Task: estimate the r²SCAN result for a pair made of a Te atom occupying an As lattice site and H at an interstitial site in AlAs (charge 0, C3v symmetry, local vibrational mode: the highest of 2, mainly a stretch of Al-H).
Answer: deuterium isotopic shift Δν in the harmonic approximation (D substituted for the defect H) -442.8 cm-1 and harmonic frequency ratio r = ω(H)/ω(D) for deuterium substitution of the defect's hydrogen 1.398